- BiSbSe2Te, sheet: PBEsol (remark: doubtful: it includes the strain energy of another functional's geometry) mixing enthalpy ΔH_mix with respect to Bi2Se2Te and Sb2Se2Te in the same 2D structure -1.110 meV/atom
- Bi4Sb2Se6Te3, freestanding sheet: PBEsol (remark: doubtful: it includes the strain energy of another functional's geometry) mixing enthalpy ΔH_mix with respect to Bi2Se2Te and Sb2Se2Te in the same 2D structure -1.515 meV/atom